Compound & Case & Method & Remark & -1/-3 CTL relative to the InAs VBM [eV] & E$_C$ − E$_t$ (-1/-3, InAs) [eV] & E$_t$ − E$_v$ (-1/-3), a-HfO$_2$ [eV] & Conduction band minimum of amorphous HfO$_2$ minus the (-1/-3) charge transition level [eV] & -2/-3 CTL relative to the InAs VBM [eV] & E$_C$ − E$_t$ (-2/-3, InAs) [eV] \\
\hline
arsenic vacancy near the interface between HfO$_2$ and In-terminated InAs(001) & 5.0 Å into the InAs from interface 1, the upper cation-terminated (001) face of InAs against HfO$_2$, site bonded to 4 In & HSE06 & one site in one model; one charge is only metastable; the defect moves or rebonds away from this site; not converged with the cell's size; this method missed its lab check & 1.09 & -0.84 & 3.61 & 1.94 & 1.07 & -0.83 \\